Within PW91, ordered Al0.75Ga0.25N in P-43m, #215 (remark: doubtful: it includes the strain energy of another functional's geometry) is found to have a GaN–AlN mixing energy (F-43m endmembers as reference) of 1.323 meV atom⁻¹.